DFT results

compound & space group & method & result \\
\hline
NaFeN2 & I-42d, no. 122 & r2SCAN & density 3.61 g/cm³; cohesive energy 3.84 eV/atom; states at Fermi level 0.336 per eV per atom \\
CaGa2As2 & R-3m, no. 166 & PBE & energy of formation -0.6 eV per atom \\